Task: estimate the RPBE ΔSCF on r2SCAN+rVV10 geometries result for a surface Rh atom (bonded to H and 9 Rh, and to C of the adsorbate; level with the adsorbate-free surface's top heavy atom) beside reacted SiMe3Cl (split into C2H6Si (on Rh), CH3 (on Rh) and Cl (on Rh)) on adsorbate-free Rh(111) (coverage 1.01 per nm²) (remark: its lab check passed, but had no case like this; other products may be lower).
Answer: Fermi-referenced Rh 3d5/2 XPS binding energy calibrated to a single measured peak 307.04 eV and Rh 3d5/2 relative binding energy (substrate line set to zero) -0.18 eV